Calculated properties

PBEsol run on Cu2HgSnSeTe3 (Cm), As substituting for Se, 1 in 4 finished: energy of substitution = 0.71 eV
r²SCAN run on MnFe3Co3 (#160), (11-20) face, 4.9 Å thick film finished: mean density of states in a window of roughly ±0.2 eV centred on EF = 0.704 states/eV per atom, spin polarisation of the electronic states near the Fermi level = -58.19 %, largest atomic spin magnetic moment = 4.172 μB
r2SCAN+SOC run on SrAg2Al2 (#129), (110) face, 4.4 Å thick film (remark: doubtful: it includes the strain energy of another functional's geometry) finished: E_surf = 0.90 J/m^2
LDA run on ordered GaP0.75As0.25 (#17), neutral missing gallium atom (next to 2 As and 2 P), relative to the pure elements, supercell of 32 atoms (remark: doubtful: it includes the strain energy of another functional's geometry) finished: formation energy E_f = 3.79 eV
r²SCAN run on YAlGeO5 (Pbam), Ga substituting for Ge, 1 in 4 finished: lattice constant a = 7.225 angstrom, b-axis lattice constant = 8.376 angstrom, c = 5.636 angstrom, average distance from the dopant site to its 5 nearest neighbors = 1.916 angstrom, relative variation of the volume per atom = 0.692 %
r²SCAN run on HfW2RuO8 (Cmm2) finished: lattice constant a = 6.870 angstrom, b-axis lattice constant = 6.892 angstrom, c = 5.785 angstrom
HSE06 run on SrYAgSe3 (C2/m), neutral Se vacancy (next to 2 Sr and 3 Y), 36-atom cell, from the pure elements finished: formation energy E_f = 3.53 eV
PBEsol run on ordered PbS0.2Se0.8 (#87) finished: average volume per atom = 27.9 A^3/atom
vdW-DF run on Sc2Fe2CSn2 (#12), (010) face, 8.4 Å thick film finished: mean density of states in a window of roughly ±0.2 eV centred on EF = 0.634 states/eV per atom, spin polarisation of the electronic states near the Fermi level = -17.09 %, largest atomic spin magnetic moment = 2.369 μB
r²SCAN run on Sn5Ge5Si6 (P1), neutral Ge vacancy (site 2 of 5), 32-atom cell finished: mean radial shift ⟨Δr⟩ of the defect's first neighbours (negative if inward) = -0.457 angstrom, maximum host-atom displacement = 1.860 angstrom
r2SCAN+rVV10 run on WTiMo2Se8 (Pmm2), neutral Se vacancy (next to 2 Mo and 1 Ti), 24-atom cell finished: mean radial shift ⟨Δr⟩ of the defect's first neighbours (negative if inward) = 0.189 angstrom, maximum host-atom displacement = 0.476 angstrom
WC run on LaYO3 (P-6m2), Ba substituting for La, 1 in 6 (remark: doubtful: it includes the strain energy of another functional's geometry) finished: energy of substitution = 3.61 eV
r²SCAN run on Sn4Sb3Te (Cmmm), neutral Sb vacancy (site 1 of 2), 32-atom cell finished: mean radial shift ⟨Δr⟩ of the defect's first neighbours (negative if inward) = 0.024 angstrom, maximum host-atom displacement = 0.213 angstrom
HSE06 run on Y5InSe4 (#87), (100) face, 9.2 Å thick film finished: mean density of states in a window of roughly ±0.2 eV centred on EF = 0.335 states/eV per atom
PBEsol run on Ta2AgAl3 (#194), neutral silver-on-tantalum antisite, 36-site supercell finished: mean density of states in a window of roughly ±0.4 eV centred on EF = 0.345 states/eV per atom
r²SCAN run on Ca2NbN3 (#15) finished: me* = 0.54 mₑ